Calculated properties

| compound | space group | system | theory | result |
|---|---|---|---|---|
| kaliochalcite (KH3Cu2S2O10) | - | - | r2SCAN+D3(BJ) | maximum local spin moment 0.728 Bohr magnetons |
| V2MoB6 | P6/mmm, No. 191 | tungsten incorporated on the vanadium sublattice, 1-in-6 replacement | DFT (PBEsol) | near-Fermi-level density of states (DOS, window half-width ≈ 0.4 eV) 0.455 states/eV per atom |
| ScPdAuZn | F-43m, No. 216 | (110) surface, thickness t = 9.0 Å | r2SCAN+D3(BJ) | work function Φ 4.13 eV |
| chalcopyrite zinc tin diarsenide | - | cobalt incorporated on the tin sublattice, 1-in-10 replacement | OFR2 | M_tot per cell 1 Bohr magnetons; maximum local spin moment 0.975 Bohr magnetons |